Simulation summary

compound & space group & system & functional & density of states within about 0.2 eV of the Fermi level [states/eV per atom] \\
\hline
titanium bismuth nitride (Ti$_6$Bi$_2$N) & No. 164 & - & vdW-DF2 & 1.130 \\
barium gold tin arsenide (Ba$_2$Au$_2$SnAs) & No. 187 & (11-20) face, film 4.6 angstroms in thickness & DFT (r2SCAN) & 0.585 \\
Sc2CrC2 & C2/m & (001) surface, 11.0 Å film & hybrid DFT (HSE06) & 0.441 \\
BaZn2InSn & P4/nmm & - & DFT (PBEsol) & 0.346 \\